First-principles data

crystal & symmetry & system & functional & remark & result & experiment \\
\hline
MgZrZn2 intermetallic & No. 123 & (110) slab, slab thickness = 6.5 Å & HSE06 hybrid DFT & - & vacuum work function 3.73 eV & - \\
barium aluminum oxide (BaAl2O4) & No. 11 & - & r2SCAN meta-GGA & - & threshold energy for strong absorption (10 per micrometer) 5.353 eV; optical reflectance for 589 nm light 9.163 %; real part of the complex refractive index at 589 nm 1.868; extinction coefficient at 589 nm 0.000; real part of the complex refractive index at 193 nm 2.102; extinction coefficient at 193 nm 0.280 & BaAl2O4 (P63): refractive index 1.683 (at 589 nm) \\
La2Sn2O7 & Fd-3m & H substituting for O (next to 4 La), 1 in 28 & PBE0 & doubtful & total magnetic moment per cell 0.500 μB; maximum local spin moment 0.032 μB & - \\
CsPbBr3 & Cmcm & (100) surface, 4.5 Å film & HSE06 hybrid DFT & - & calculated band gap 3.78 eV & - \\
lead aluminum titanium oxide (PbAl2TiO6) & No. 15 & - & HSE06 hybrid DFT & - & calculated maximum gap around the Fermi energy 4.903 eV; calculated energy of the lowest unoccupied state relative to the highest occupied state 4.903 eV & - \\
Ge4S4SeSn & No. 8 & neutral S-site vacancy (VS) (site 4 of 4), 30-atom simulation cell & r2SCAN+rVV10 & - & avg. 1NN radial relaxation around the defect (+ outward, − inward) 0.046 Å; maximum host-atom displacement Δr_max 0.623 Å & - \\
rhombohedral B2Mo & - & Mg on the Mo site (MgMo), substituted fraction x = 1/8 & DFT (PBEsol) & - & average DOS within approximately ±0.4 eV of the Fermi level 0.232 states/eV per atom & - \\
lanthanum nickel silver phosphide (La2Ni4AgP3) & No. 115 & neutral antisite Ag on the Ni sublattice (AgNi) (site 1 of 3), 30-atom supercell, referenced to the pure elements & PET-OMat-S (machine-learned potential) & - & energy of formation 1.17 eV & - \\
cubic CuF3K & - & neutral H in an interstitial position (H_i), 40-atom supercell, referenced to the pure elements & PET-MAD-S 1.6 (machine-learned potential) & - & energy of formation 2.83 eV & - \\
tantalum iridium silicide (TaIrSi) & No. 62 & Ag on the Ir site (AgIr), Ag doping level: 25% & DFT-LDA & - & average DOS within approximately ±0.4 eV of the Fermi level 0.455 states/eV per atom & - \\
Rb2CdZnF6 & Fm-3m & Hg substituting for Cd, 1 in 4 & r2SCAN meta-GGA & - & a-axis lattice constant 8.555 Å; mean dopant–neighbour distance over the 6 closest atoms 2.281 Å; ΔV/V (per-atom volumes) 1.069 % & - \\
Heusler TiCo2Sn & Fm-3m & (110) surface, 6.4 Å film & PET-OMat-S (machine-learned potential) & - & surface energy γ 1.59 J/m2 & - \\
RuCu5 & C2/m & (100) surface, 15.4 Å film & r2SCAN+SOC & - & average DOS within approximately ±0.2 eV of the Fermi level 0.518 states/eV per atom & - \\
Mn2FeSi & I4/mmm & As substituting for Si, 1 in 8 & SOGGA & doubtful: it includes the strain energy of another functional's geometry & substitution energy 1.06 eV & - \\
ScHfZn2 intermetallic & No. 123 & neutral antisite Zn on the Hf sublattice (ZnHf), 32-atom supercell, referenced to the pure elements & DFT (PBEsol) & - & energy of formation 0.52 eV & - \\
lanthanum scandium lutetium sulfide (La3ScLu4S12) & No. 6 & - & r2SCAN meta-GGA & - & average electron effective mass 2.71 m₀ & - \\